Computed values

formula & space group & case & theory & d(B–As) of the most stretched bond at tensile strain ε = 0% [Å] & d(B–As) of the most stretched bond at tensile strain ε = 1% [Å] & d(B–As) of the most stretched bond at tensile strain ε = 2.5% [Å] & d(B–As) of the most stretched bond at tensile strain ε = 5% [Å] & d(B–As) of the most stretched bond at tensile strain ε = 7.5% [Å] & d(B–As) of the most stretched bond at tensile strain ε = 10% [Å] \\
\hline
BAs & #216 & stretched along [100], otherwise unconstrained & DFT (r2SCAN) & 2.072 & 2.077 & 2.084 & 2.097 & 2.112 & 2.128 \\